Simulation summary

Compound; Symmetry; Case; Method; Remark; Result
unpassivated Si(111) surface in the 2×2 adatom–rest-atom structure; -; "C atom (in C2H5S; bonded to 3 H and C) of reacted EtSH (split into C2H5S (on Si) and H (on Si)), surface coverage 0.65 nm⁻²"; HSE06 ΔSCF on r2SCAN+rVV10 geometries; "its lab check passed, but had no case like this; the real surface's full reconstruction is left out; other products may be lower"; core-level C 1s binding energy (from the vacuum level of the adsorbate-free surface, calibrated to one measured line) 289.42 eV
monoclinic Ga2O3; -; H_i-Zn_Ga pair, charge +1, spin 1/2, on the Ga site with 4 O at a mean 1.84 Å, about C1 symmetry, nucleus: Ga with 4 O at 1.81 to 1.91 Å, 1.91 Å from the atom with the most spin; PBEsol on HSE06 geometries; -; "quadrupole coupling eQVzz/h of ⁶⁹Ga 26.1 MHz; net spin on the atom (in its Voronoi cell) -0.004 electrons"
H_fcc/Ru(0001) at θ_H = 1; -; "N atom (in a molecule with no bond to the surface; bonded to 2 C and Si) of intact adsorbed SiMe3(NMe2), surface coverage 0.99 nm⁻²"; r2SCAN ΔSCF on r2SCAN+rVV10 geometries; not checked against measurements; initial-state part of the N 1s shift (relative to N bonded to 2 C and Si in gaseous SiMe3(NMe2), after adding the adsorbate-free surface's work function) 0.86 eV
Ta2C; P-3m1; Os_C center, element-rich limits at μi = μi(pure element) or where a vacancy formation energy reaches zero, other compounds neglected; optB86b-vdW on r2SCAN geometries; not checked against measurements; "solution energy (Ta-rich, Os from bulk Os) 5.52 eV; solution energy (C-rich, Os from bulk Os) 7.51 eV"